With PBEsol on r2SCAN+rVV10 geometries, we obtain for a free-standing Hf0.5Zr0.5O2 slab (parent phase: polar orthorhombic Pca21, orientation: (001), cation layers: 6) (polar axis c, Hf and Zr in alternate planes, 1×2 cell, with 3 × (F⁻ added on the positive face and O replaced by F on the negative face) per 53 Å² cell) (remark: not checked against measurements; includes the effect of the field from its faces' net charge; it may have no barrier to the lower form; rough, as the bare film leaves this phase; only metastable) an E(modified film + released H2O) − E(bare film + consumed HF), per pair of charges added to the faces of -2.057 eV.